Computed values

CaY2S4 (space group Pnma) by r2SCAN with HSE06 band edges -> p type limit above valence band 1.10 eV, n type limit below conduction band -0.53 eV
InCdAsS (space group R3m) by r2SCAN+rVV10 with HSE06 band edges -> p type limit above valence band 0.03 eV, n type limit below conduction band -0.51 eV
BaGeF6 (space group R-3m) by r2SCAN with HSE06 band edges (remark: only lower bounds) -> p type limit above valence band 0.11 eV
chalcopyrite AlCuSe2 by r2SCAN with HSE06 band edges -> p type limit above valence band -0.29 eV, n type limit below conduction band 1.15 eV
copper magnesium indium sulfide (CuMg2InS4) (space group I-42m) by r2SCAN with HSE06 band edges -> p type limit above valence band 0.80 eV, n type limit below conduction band 0.38 eV
mullite-type Al4Bi2O9 by r2SCAN with HSE06 band edges -> p type limit above valence band 0.61 eV, n type limit below conduction band 0.81 eV
SbAs3Se6 (space group P2_1/m) by r2SCAN+rVV10 with HSE06 band edges -> p type limit above valence band 0.03 eV, n type limit below conduction band 0.33 eV
yttrium gallium garnet (Ga5Y3O12) by r2SCAN with HSE06 band edges -> p type limit above valence band 0.99 eV, n type limit below conduction band 0.06 eV
SrHg2O2Cl2 (space group P21/c) by r2SCAN with HSE06 band edges -> p type limit above valence band 1.50 eV, n type limit below conduction band 0.04 eV
lanthanum magnesium nickel oxide (La2MgNiO6) (space group R-3) by r2SCAN with HSE06 band edges (remark: only lower bounds) -> p type limit above valence band 0.92 eV, n type limit below conduction band 0.23 eV
Al2SiO5 (space group Pnnm) by r2SCAN with HSE06 band edges (remark: only lower bounds) -> p type limit above valence band 1.55 eV, n type limit below conduction band 1.60 eV
BeAg2SiS4 (space group I-4) by r2SCAN with HSE06 band edges -> p type limit above valence band 0.20 eV, n type limit below conduction band 1.69 eV
magnesium aluminum selenide (Mg2Al2Se5) (space group P-3m1) by r2SCAN+rVV10 with HSE06 band edges -> p type limit above valence band 0.55 eV, n type limit below conduction band 0.58 eV
Ca2Bi2Se5 (space group P-3m1) by r2SCAN+rVV10 with HSE06 band edges -> p type limit above valence band 0.36 eV, n type limit below conduction band 0.40 eV
ZnSnSb2 (space group I-42d) by r2SCAN+rVV10 with HSE06 band edges -> p type limit above valence band -0.40 eV, n type limit below conduction band -0.01 eV
ordered CdSiAs0.5P1.5 (space group C2) by r2SCAN with HSE06 band edges -> p type limit above valence band -0.06 eV, n type limit below conduction band 0.03 eV
BaLaAuSeS2 (space group Cmcm) by r2SCAN+rVV10 with HSE06 band edges -> p type limit above valence band 0.09 eV, n type limit below conduction band 1.21 eV
LiBO2 (space group I-42d) by r2SCAN with HSE06 band edges (remark: only lower bounds) -> p type limit above valence band 1.29 eV, n type limit below conduction band 3.71 eV
In2C3N6 (space group R-3c) by r2SCAN with HSE06 band edges -> p type limit above valence band 1.42 eV, n type limit below conduction band -0.34 eV
barium lanthanum bismuth oxide (Ba2LaBiO6) (space group C2/m) by r2SCAN with HSE06 band edges (remark: only lower bounds) -> p type limit above valence band 1.18 eV, n type limit below conduction band 0.21 eV
α-Ga4GeO8 (space group C2/m) by r2SCAN with HSE06 band edges -> p type limit above valence band 2.17 eV, n type limit below conduction band 0.37 eV
yttrium scandium oxide (YSc3O6) (space group P2_1/m) by r2SCAN with HSE06 band edges -> p type limit above valence band 0.84 eV, n type limit below conduction band -0.88 eV
MoSeS (space group P-3m1) by r2SCAN+rVV10 with HSE06 band edges -> p type limit above valence band -1.22 eV, n type limit below conduction band -1.00 eV
potassium lithium gallium fluoride (K2LiGaF6) (space group Fm-3m) by r2SCAN with HSE06 band edges (remark: only lower bounds) -> p type limit above valence band 0.35 eV, n type limit below conduction band 1.95 eV